Q: What does r2SCAN+D3(BJ) give for Rb₂CsTcO₄ (space group I4̄)?
A: The average electron effective mass is 1.61 mₑ.

Task: estimate the r²SCAN result for Ba₂Ag₅BiSe₅S (space group Cm).
Answer: average electron effective mass 0.54 mₑ

Q: What does r2SCAN+rVV10 give for CsSbTeO₆ (space group P312)?
A: The average electron effective mass is 0.50 mₑ.

Q: What does PBEsol give for Ba₄Tl₃InAs₄ (space group Cm) (remark: doubtful)?
A: The average electron effective mass is 0.71 mₑ.

Q: What does LDA give for Ag₂Al₂TeS₃ (space group C2)?
A: The average electron effective mass is 0.19 mₑ.

Task: estimate the optPBE-vdW result for NaAuICl (space group R3m).
Answer: average electron effective mass 0.44 mₑ

Task: estimate the vdW-DF3-opt2 result for BaSrAg2S2Se (space group Cm).
Answer: average electron effective mass 0.24 mₑ

Q: What does MVS give for KBiF₆ (space group P312)?
A: The average electron effective mass is 1.86 mₑ.

Task: estimate the PBEsol result for Ag₃Sb₁₁ (space group Cm).
Answer: average electron effective mass 0.28 mₑ

Q: What does r²SCAN give for YMoN3 (space group Cmcm)?
A: The average electron effective mass is 0.86 mₑ.

Q: What does PBEsol give for K₂NaI₂Br (space group Immm)?
A: The average electron effective mass is 0.32 mₑ.

Q: What does r²SCAN give for CdGa₂O₄ (space group Imma)?
A: The average electron effective mass is 0.22 mₑ.